At the PBEsol on HSE06 geometries level, a nearest-neighbor F(O)–Nb(Zr) pair in monoclinic zirconium dioxide (P2_1/c) (charge 0, spin 1, on the O site with 3 Zr at a mean 2.09 Å, about C1 symmetry, nucleus: Zr with 7 O at 2.06 to 2.27 Å, 3.38 Å from the atom with the most spin) (remark: hardly checked against measurements for such a metal; the isotropic part is numerically unsure by about 3 MHz; the isotropic part lacks core polarization) shows an isotropic ⁹¹Zr HFCC of -5.05 MHz.